Calculated properties

| formula | system | method | lowest optical phonon at the zone centre (negative if imaginary) [cm⁻¹] |
|---|---|---|---|
| PtSe2 | sheet, +3% biaxial strain in its plane | PBEsol | 174.0 |